orthorhombic MgCdSSe (#25); LAK; ΔEf: -1.22 eV per atom
CuPt-ordered Ga2PAs (#160); GGA-PBEsol; second-order elastic constant C33: 159.2 GPa; second-order elastic constant C44: 42.46 GPa; Poisson's ratio (Voigt–Reuss–Hill average): 0.241; empirical-model Hv: 7.254 GPa; longitudinal wave velocity of the polycrystalline aggregate: 5.432 km s⁻¹; transverse wave speed cT in a polycrystalline solid: 3.173 km s⁻¹